| Compound | Method | Result |
|---|---|---|
| silicon migration pathway O–Si(IV)–O at the interface between (111) silicon and SiO₂ (model A, around site 12, 133° and 130° Si–O–Si angles) | PET-MAD (a learned potential) | formation energy relative to the atom in crystalline Si 4.69 eV; migration barrier 0.0876 eV |
| lead diffusing via Si⁰–Si³⁺–O at the SiO₂/Si(110) interface strained by +4.0% (model A, entry 8: d(Si–Si) = 2.34 Å, ∠Si–O–Si = 134°) | PET-MAD (a learned potential) | formation energy relative to the atom in crystalline Si 3.82 eV; energy change in the hop -2.21 eV |
| lead jump along the O–Sn–O linkage, where tin substitutes for Si⁴⁺, around site 8 (Si–O–Si bond angles 134° and 125°) in Si(001)–SiO₂ interface model A strained by +4.2% | HSE06 hybrid DFT | formation energy relative to the atom in crystalline Si -0.256 eV; energy change in the hop 0.0703 eV |
| Sb transfer between bridging O atoms on the same Si⁴⁺ (Si–O–Si angles 132° and 145°) around site 53 in a-SiO₂ model A | HSE06 (VASP, on relaxed structures) | formation energy relative to the atom in crystalline Si 1.93 eV; energy change in the hop 0.846 eV; migration barrier 1.81 eV |
| Al hopping along Si⁰-Si²⁺-O at a Si(001)/SiO2 interface, model A (entry 54: Si-Si 2.40 Å, Si-O-Si 148°) | r2SCAN (VASP, relaxed, arrangements: 3) | formation energy relative to the atom in crystalline Si 2.89 eV; energy change in the hop -1.70 eV |
| B hopping along Si²⁺-O-C(for Si³⁺) at a Si(001)/SiO2 interface, model B (across 19: Si-O-Si 148°) at -1.2% strain | PET-MAD (a learned potential) | formation energy relative to the atom in crystalline Si 2.36 eV; energy change in the hop -1.62 eV |
| As hopping along Si⁰-Si²⁺-O at a rough Si(001)/SiO2 interface (entry 27: Si-Si 2.45 Å, Si-O-Si 142°) | r2SCAN (VASP, relaxed) | formation energy relative to the atom in crystalline Si 0.745 eV; energy change in the hop 0.960 eV |
| Ga hopping along Si⁰-Si¹⁺-O at a Si(110)/SiO2 interface, model A (entry 60: Si-Si 2.45 Å, Si-O-Si 150°) | PET-MAD (a learned potential) | formation energy relative to the atom in crystalline Si 2.21 eV; migration barrier 0.61 eV |